Calculated properties

Q: What does r²SCAN+rVV10 give for the reaction Zn-O + HF → Zn-F + H-O of one molecule with one Zn-O bond in Zn<sub>2</sub>SiO<sub>4</sub> (amorphous) (representative Zn–O bond of 2.05 Å, attacked Zn 4-coordinated by O, leaving O bonded to 1 Si and 2 Zn at 104° and 116° to the bond, product state) (remark: a learned potential made the glass; other bonds change too)?
A: The net Bader charge of the zinc atom under attack is 1.35 e, the Bader charge q(O) of the leaving atom is -1.48 e, the Bader effective charge of the F atom originating from the molecule is -0.78 e and the Bader charge on the transferred H atom is 0.66 e.

Task: estimate the RPBE result for the hcp Ru(0001) / L12 Zr3Al(111) junction (stacking from bottom to top, 16:3 coincidence cell, strain ≤ 0.4%, close-packed rows rotated by 30° from one crystal to the next) (remark: the same calculation in r2SCAN missed its lab check; an idealized interface).
Answer: Ru/Zr<sub>3</sub>Al work of adhesion, Ru lower and Zr<sub>3</sub>Al upper 3.74 J/m^2

Q: What does r2SCAN give for Cl bound to the B vacancy in NbB<sub>2</sub> (No. 191) (remark: not checked against measurements; the real crystal is probably full of vacancies, unlike this ideal one; the small cell strains the interstitial, raising its energy)?
A: The log10 of the vacancy-to-host-atom ratio at which half of the chlorine is trapped at 100 °C is -46.5, the log10 of the vacancy-to-host-atom ratio at which half of the chlorine is trapped at 400 °C is -26.2 and the log10 of the vacancy-to-host-atom ratio at which half of the chlorine is trapped at 800 °C is -16.8.

Task: estimate the RPBE result for the Cr–vacancy pair (V<sub>Nb</sub>–Cr<sub>Nb</sub>) in body-centered cubic Nb (lowest-energy structure on the migration pathway).
Answer: local moment of the impurity atom 0.0 μ_B and defect-induced change in total magnetic moment 0.0 μ_B

Task: estimate the ωB97M-V//ωB97X-D3(BJ) result for the gas-phase dissociation S(NEtMe)2⁺ → S(NEtMe) + NEtMe⁺ (rearranged) (remark: not checked against measurements).
Answer: dissociation energy at 0 K 0.12 eV

Task: estimate the harmonic transition-state theory on RPBE//rev-vdW-DF2 result for the reaction Ni(acac)2* → Ni(acac)* + acac* on Ni/Si-terminated NiSi(111) precovered with 3.9 I per nm² (1.54 nm² cell, acac: acetylacetonate) (remark: no saddle, and the path may rise further; may be too fast, as any rise to the separated fragments isn't counted; DFT didn't follow the whole path; the reactant is unbound in this method, so this means little).
Answer: log10 of the forward rate constant in s⁻¹ at 200 °C 11.4, log10 of the forward rate constant in s⁻¹ at 300 °C 11.6 and log10 of the forward rate constant in s⁻¹ at 400 °C 11.8

Q: What does r²SCAN+rVV10//rev-vdW-DF2 give for Co(CH3CH(CH3)NC(CH2)NCH(CH3)CH3)(iPr-amd) adsorbed on Co/Si-terminated CoSi2(110) (iPr-amd: N,N'-diisopropylacetamidinate) (remark: the same calculation in rev-vdW-DF2 missed its lab check)?
A: The ΔE<sub>f</sub> [Co(s), CH<sub>4</sub>(g), NH<sub>3</sub>(g), H<sub>2</sub>(g) reference] is 14.26 eV.

Task: estimate the PW6B95-D3(BJ)//ωB97X-D3(BJ) result for the pre-reaction complex of the gas-phase protolysis RhF<sub>6</sub> + CH<sub>3</sub>CH<sub>2</sub>OH → Rh(CH<sub>3</sub>CH<sub>2</sub>O)F<sub>5</sub> + HF (quartet electronic state) (remark: not checked against measurements).
Answer: H<sub>rel</sub> (298 K, separated reactants as zero) -143.9 kJ mol⁻¹

Q: What does PBEsol on rescaled r²SCAN geometries give for cleavage along a (111) plane doped with Fe at Rh sites in Rh (No. 225) (4.0 Fe atoms/nm² (1 per 4 primitive surface cells), charge-neutral supercell, cleaved between atomic layers 2.19 Å apart) (remark: the same calculation in r2SCAN missed its lab check)?
A: The change in relaxed work of separation per Fe atom (bulk-to-surface segregation energy, negative if embrittling) is 0.00 eV and the relative change in relaxed work of separation with respect to the pure crystal is 0.0 %.

Task: estimate the HSE06 result for Zr on the In site in InAlP<sub>2</sub> (No. 115).
Answer: shortest Zr–P bond length, q = +1 2.53 Å, magnitude of the Zr displacement from its lattice site for defect charge +1 0.02 Å, shortest Zr–P bond length, q = -1 2.54 Å and magnitude of the Zr displacement from its lattice site for defect charge -1 0.01 Å

Q: What does PBEsol on r²SCAN geometries give for Cd on the W site in W<sub>2</sub>C (No. 162) (remark: not checked against measurements)?
A: The Cd impurity formation energy, referenced to bulk Cd and bulk W is 2.70 eV.

Q: What does rev-vdW-DF2 give for the reaction HCl* → Cl* + H* on Ni-terminated δ-Ni2Si(100) (axes b < a < c) precovered with 2.9 PF3 per nm² (supercell area of 1.05 nm²) (remark: this method missed its lab check on clean surfaces' barriers; any barrier to entering the layer is left out)?
A: The transition-state energy relative to the gas-phase reactant is -0.43 eV.

Task: estimate the rev-vdW-DF2 result for CH<sub>3</sub> adsorbates on η2-CuAl(001) with Al/Cu termination, b < c < a axis convention (supercell area of 1.23 nm²) (remark: not checked against measurements).
Answer: coverage-averaged adsorption energy at 0.8/nm², per adsorbate, negative when stable -2.46 eV, coverage-averaged adsorption energy at 4.1/nm², per adsorbate, negative when stable -2.38 eV, coverage-averaged adsorption energy at 5.7/nm², per adsorbate, negative when stable -2.28 eV, coverage-averaged adsorption energy at 8.1/nm², per adsorbate, negative when stable -2.18 eV and coverage-averaged adsorption energy at 8.9/nm², per adsorbate, negative when stable -2.00 eV

Task: estimate the r²SCAN+rVV10 result for the reaction PdI* + Cl* → Pd vacancy + PdClI(g) at a top Pd atom (originally bonded to 4 Cl) on α-PdCl<sub>2</sub>(110) (1.55 nm² supercell) (remark: not checked against measurements; another spin state is close in energy).
Answer: ΔE<sub>des</sub> of the etch product 5.24 eV

Q: What does r²SCAN on HSE06 geometries give for the Zr-F pair (Zr<sub>Y</sub>–F<sub>O</sub>) in cubic Y<sub>2</sub>O<sub>3</sub> (No. 206) (charge +1, spin 1/2, on the Y site with 6 O at a mean 2.28 Å, about C1 symmetry, nucleus: O with 1 Zr at 2.25 Å and 3 Y at 2.29 to 2.34 Å, 2.25 Å from the atom with the most spin) (remark: the sign means little, as η is near 1)?
A: The C<sub>Q</sub>(¹⁷O) is 0.78 MHz.

Task: estimate the r2SCAN result for K in an interstitial position in MgZn<sub>3</sub>Se<sub>4</sub> (No. 215) (ordered alloy).
Answer: Bader charge of the K atom in charge state +1 0.67 e

Q: What does HSE06 ΔSCF on r²SCAN+rVV10 geometries give for a W atom (in C5O5W; bonded to 5 C, and to Ge of the surface) of reacted W(CO)6 (split into C5O5W (on Ge) and CO (on Ge)) on pristine p(2×2)-reconstructed Ge(100) with buckled dimers (adsorbate coverage of 0.78 per nm²) (remark: its lab check passed, but had no case like this; its calibration, in a metal, may not carry over; other products may be lower; less sure for a transition metal in a compound)?
A: The binding energy E<sub>b</sub> of the tungsten 4f7/2 level with respect to the vacuum level of the surface without adsorbates (calibrated to one measured line) is 35.63 eV.

Task: estimate the ωB97M-V/SMD//B3LYP-D4 result for Ge–Ge oxidation by H<sub>2</sub>O<sub>2</sub>(aq) in the Ge(GeH<sub>3</sub>)<sub>2</sub>(OH)-GeH<sub>3</sub> cluster model of Ge (oxidation by a one-step mechanism, 1 mol dm⁻³ etchant, 3 explicit water molecules added) (remark: this method missed its lab check).
Answer: transition-state Gibbs free energy relative to separated reactants, formation of 2 Ge-O bonds with Ge-Ge and O-O cleavage at 25 °C 151.2 kJ mol⁻¹

Q: What does ωB97X-D3(BJ) give for the gas-phase ligand exchange AlH(CH3)2 + SiH4 → AlH2(CH3) + SiH3CH3?
A: The S(TS) − S(separated reactants) at 298 K and 1 bar on the singlet spin surface is -162.0 J/(mol K) and the zero-point energy correction to the activation enthalpy from separated reactants (singlet pathway) is 14.4 kJ mol⁻¹.

Task: estimate the optB88-vdW//rev-vdW-DF2 result for the decomposition of SiH<sub>3</sub>N(CH<sub>3</sub>)<sub>2</sub>* to SiH<sub>2</sub>N(CH<sub>3</sub>)<sub>2</sub>* + H* over silicon-terminated NiSi<sub>2</sub>(111) with preadsorbed nickel (15.6 atoms/nm²) (supercell area of 1.15 nm²) (remark: the same calculation in rev-vdW-DF2 missed its lab check on clean surfaces' barriers).
Answer: E<sub>TS</sub> − E<sub>IS</sub>, with the adsorbed reactant as initial state 0.60 eV and transition-state energy relative to the gas-phase reactant -1.60 eV

Task: estimate the LDA result for wurtzite ZnO co-doped with Na (8.33% of cation sites) and Al (8.33% of cation sites) (unstressed, one Zn<sub>40</sub>Na<sub>4</sub>Al<sub>4</sub>O<sub>48</sub> SQS, +P to −P along the lowest unconstrained path located, 48 f.u. switched) (remark: not checked against measurements).
Answer: polarization reversal barrier 53.3 meV per formula unit

Q: What does HSE06 give for H interstitial in amorphous Sn-Zn-O (Sn:Zn = 1:1) (simulation cell of 155 atoms, sample ID 6) (remark: a learned potential made the glass; the activation energy is too high, to judge by measurements on In-Ga-Zn oxides)?
A: The long-range diffusion barrier relative to the most stable site, q = +1 is 1.23 eV.

Task: estimate the DD-RSH-CAM result for Li on the Mg site in MgZnSe<sub>2</sub> (No. 115) (ordered alloy).
Answer: shortest Li–Se bond length, q = +1 2.35 Å and magnitude of the Li displacement from its lattice site for defect charge +1 0.43 Å

Q: What does r²SCAN + one-dimensional multiphonon theory with HSE06 coupling give for a B-on-N antisite in hexagonal BN (total magnetic moment 0 μB for q = 0 and 1 μB for q = -1) (remark: other routes probably dominate; depends on where the coupling is taken; such values missed their lab check badly, and real capture can be far faster)?
A: The electron capture cross section by direct multiphonon emission at 300 K for the defect in charge state 0 is 1.4e-22 cm².